{"formula": "SiO2(101) surface (α-cristobalite) bearing 4.9 OH/nm² as single silanols", "case": "reaction O-SiCl3* + H2O → O-SiCl2(OH)* + HCl (co-reactant's ligand exchange; following O-H* + SiCl4 → O-SiCl3* + HCl; the grafted Si is bonded to one O of the surface), 1.63 nm² cell", "xc": "r²SCAN+rVV10", "transition-state interatomic distance of the Si–O bond made in the reaction [Å]": 1.71, "transition-state interatomic distance of the H–O bond made in the reaction [Å]": 1.24, "transition-state interatomic distance of the H–Cl bond made in the reaction [Å]": 1.88, "TS bond length of the shorter of the two O–H bonds that are cleaved [Å]": 1.02, "transition-state interatomic distance of the O–H bond broken in the reaction, larger of two values [Å]": 1.16, "TS bond length of the Si–Cl bond that is cleaved [Å]": 2.70}